rhombohedral Al1 C2 Nb1 in R3̄m, (112̄0) surface plane, 6.2 Å thick film by DFT-PBEsol (remark: doubtful) => electronic density of states near the Fermi level (within about 0.2 eV) 0.211 states/eV per atom
TaSn3SSe7 in Pm, sheet, 2 layers by rev-vdW-DF2 => electronic density of states near the Fermi level (within about 0.2 eV) 0.158 states/eV per atom
tetragonal Ag1 Sc2 Zr2 in I4/mmm by v2-sregTM => electronic density of states near the Fermi level (within about 0.2 eV) 1.264 states/eV per atom
orthorhombic Ag1 Sr4 in Fdd2, (0 1 0) surface plane, 11.3 Å thick film by DFT-PBEsol => electronic density of states near the Fermi level (within about 0.2 eV) 0.959 states/eV per atom
Mn1 Ta2 W1, slab cut parallel to the (100) plane, t_film ≈ 9 Å, surface ∥ parent {110}_cubic, outermost Mn → Re by DFT-HSE06 => electronic density of states near the Fermi level (within about 0.2 eV) 0.530 states/eV per atom
Fe4 Ni1, slab cut parallel to the (101̄1) plane, film thickness ~8 Å, {733}-oriented with respect to the parent cubic axes by DFT-PBEsol => electronic density of states near the Fermi level (within about 0.2 eV) 1.112 states/eV per atom, spin polarization P close to the Fermi level -44.88 %, largest single-site spin moment (m_max) 2.790 μ_B
Hf3 Pd2 Ru1, slab cut parallel to the (110) plane, ≈9 Å thick, Pd → Rh substitution at the outermost Pd sites by DFT-r2SCAN => electronic density of states near the Fermi level (within about 0.2 eV) 0.545 states/eV per atom
CoPdNi3 in Cm, (010) surface, 7.6 Å film by HISS => electronic density of states near the Fermi level (within about 0.2 eV) 0.236 states/eV per atom, spin polarization P close to the Fermi level -8.49 %, largest single-site spin moment (m_max) 2.385 μ_B
monoclinic Al6 Cu1 Ni1 Pt2 in Cm, (0 1 0) surface plane, 6.2 Å thick film by GAM (remark: doubtful) => electronic density of states near the Fermi level (within about 0.2 eV) 0.421 states/eV per atom
tetragonal Al5 Ni4 Ru1 in P4/m, (1 0 1) surface plane, 10.7 Å thick film by DFT-PBEsol => electronic density of states near the Fermi level (within about 0.2 eV) 0.527 states/eV per atom
L12 Pt₃In in Pm3̄m, (1 1 1) surface plane, 11.5 Å thick film by TM => electronic density of states near the Fermi level (within about 0.2 eV) 0.855 states/eV per atom
In3 Zn2, slab cut parallel to the (100) plane, ≈11 Å thick, In → Mg substitution at the outermost In sites by DFT-PBEsol => electronic density of states near the Fermi level (within about 0.2 eV) 0.439 states/eV per atom
Ag4CuZn5 in P4/mmm, (101) surface, 11.5 Å film by DFT-PBEsol => electronic density of states near the Fermi level (within about 0.2 eV) 0.259 states/eV per atom
tetragonal Ba1 Rh2 Zn2 in I4/mmm, (1 0 0) surface plane, 11.2 Å thick film by r2SCAN+SOC (remark: doubtful) => electronic density of states near the Fermi level (within about 0.2 eV) 0.605 states/eV per atom
tetragonal Co3 Ni1 Pt4 in I4/mmm by DFT-HSE06 (remark: doubtful: the run may have ended in a false, metastable or unconverged electronic or spin state) => electronic density of states near the Fermi level (within about 0.2 eV) 0.383 states/eV per atom, spin polarization P close to the Fermi level -46.40 %, largest single-site spin moment (m_max) 2.441 μ_B
tetragonal As1 Cu1 Zr4 in P4/mcc, (1 0 1) surface plane, 8.3 Å thick film by DFT-r2SCAN => electronic density of states near the Fermi level (within about 0.2 eV) 0.977 states/eV per atom
UNi2Sn in Fm-3m by DFT (LDA) => electronic density of states near the Fermi level (within about 0.2 eV) 1.360 states/eV per atom, Fermi-surface average of vF 1.729 10⁵ m/s
trigonal Al3 Co1 Ni1 Rh1 in P3m1, (112̄0) surface plane, 6.1 Å thick film by optB88-vdW => electronic density of states near the Fermi level (within about 0.2 eV) 0.537 states/eV per atom, largest single-site spin moment (m_max) 0.001 μ_B
ZrIr in Cmcm, (001) surface, 4.3 Å film by DFT-r2SCAN => electronic density of states near the Fermi level (within about 0.2 eV) 0.624 states/eV per atom
GaSnTe in R-3m by r2SCAN+D3(BJ) => electronic density of states near the Fermi level (within about 0.2 eV) 0.061 states/eV per atom
monoclinic Mo1 N2 Ti3 in C2/m, (1 0 0) surface plane, 8.5 Å thick film by DFT-r2SCAN => electronic density of states near the Fermi level (within about 0.2 eV) 0.586 states/eV per atom
monoclinic Al1 La2 Si1 in P2₁/m, (1 0 0) surface plane, 11.7 Å thick film by DFT-PBEsol => electronic density of states near the Fermi level (within about 0.2 eV) 1.167 states/eV per atom
trigonal Ni3 Sr2 in P3̄m1, (101̄0) surface plane, 3.5 Å thick film by r2SCAN+rVV10 => electronic density of states near the Fermi level (within about 0.2 eV) 0.808 states/eV per atom, spin polarization P close to the Fermi level -53.64 %, largest single-site spin moment (m_max) 0.681 μ_B
tetragonal In1 Np2 Pd2 in P4/mbm, (1 0 0) surface plane, 7.5 Å thick film by PBEsol+SOC (remark: not the ground state; doubtful) => electronic density of states near the Fermi level (within about 0.2 eV) 2.599 states/eV per atom
tetragonal Al2 Mo2 Ti1 in P4/mbm by DFT-r2SCAN => electronic density of states near the Fermi level (within about 0.2 eV) 0.325 states/eV per atom
tetragonal Nb5 S4 in I4/m, (1 0 1) surface plane, 12.5 Å thick film by DFT-HSE06 => electronic density of states near the Fermi level (within about 0.2 eV) 0.376 states/eV per atom
SrCuO2 in Cmcm, (100) surface, 3.6 Å film by r2SCAN+D3(BJ)-ATM => electronic density of states near the Fermi level (within about 0.2 eV) 0.281 states/eV per atom
rhombohedral Al4 Ni1 Pt2 in R3̄m, (101̄0) surface plane, 4.8 Å thick film by vdW-DF3-opt2 => electronic density of states near the Fermi level (within about 0.2 eV) 0.436 states/eV per atom
rhombohedral Ca1 Pt1 Zn2 in R3m, (112̄0) surface plane, 8.7 Å thick film by MVS => electronic density of states near the Fermi level (within about 0.2 eV) 0.474 states/eV per atom
Ag2 Al4 La3, slab cut parallel to the (001) plane, approximately 8 Å thick, indexed in the unit cell of the ordered structure by GAM => electronic density of states near the Fermi level (within about 0.2 eV) 0.708 states/eV per atom
tetragonal Cu4 Ni1 in I4/m, (1 1 0) surface plane, 7.9 Å thick film by DFT (LDA) => electronic density of states near the Fermi level (within about 0.2 eV) 0.484 states/eV per atom
YbCuBi in P63mc by DFT-r2SCAN (remark: doubtful) => electronic density of states near the Fermi level (within about 0.2 eV) 0.819 states/eV per atom